DFT results

Calculations on a surface Si atom (bonded to 3 Si, and to Sn of the adsorbate; 0.3 Å below the adsorbate-free surface's top heavy atom) beside reacted SnCl4 (split into Cl2Sn (on Si) and 2 × Cl (on Si)) on bare Si(100), with buckled dimers (p(2×2)) (coverage 0.85 per nm²) with r2SCAN+rVV10 (remark: other products may be lower) yield a shortest bond length Si-Si of 2.35 Å, a longest bond length Si-Si of 2.40 Å and a bond length Si-Sn (to the adsorbate) of 2.70 Å.